Sn2Hf (Cmcm), biaxial ε∥ = -1.5%, (001) plane
functional: r²SCAN
longest Sn–neighbour distance in the first coordination sphere: 3.556 Å
strain component in the direction normal to (001): 1.447 %

Ag2ZrSr (P4/mmm)
functional: GGA-PBEsol
density of electronic states g(E) within roughly 0.2 eV on either side of the Fermi level: 1.025 states/eV per atom
average Fermi velocity: 2.820 10⁵ m/s
G_Hill: 19.52 GPa
Hill-averaged Young's modulus: 53.03 GPa
elastic stiffness constant C11: 70.46 GPa
elastic stiffness constant C12: 61.30 GPa

Co4IrNb (F-43m)
functional: PET-OMat-S (machine-learned potential)
minimum optical phonon frequency ω_min at the Γ point (imaginary modes negative): 95.66 cm-1

Co4MoTi5 (P4/mmm), ε_biax = +1.5% in the (110) plane, all other strains zero
functional: r²SCAN
average nearest-neighbor distance: 2.588 Å
d_min(Co–first shell): 2.542 Å
longest Co–neighbour distance in the first coordination sphere: 3.170 Å

ordered Ge0.7Si0.3 (Imm2)
functional: GGA-PBEsol
transverse elastic wave velocity in the polycrystal: 3.462 km s⁻¹
elastic-constant Debye temperature TD: 407.5 K

ordered Cs3TeSe0.5S0.5 (P3)
functional: TM
computed energy gap: 1.61 eV

TaRbSI2Cl2 (C2)
functional: PET-OMAD-S (machine-learned potential)
cell volume per atom: 33.9 Å³ per atom

CuMoTi2 (P4/mmm)
functional: r2SCAN+SOC
density of electronic states g(E) within roughly 0.2 eV on either side of the Fermi level: 0.937 states/eV per atom
average Fermi velocity: 3.343 10⁵ m/s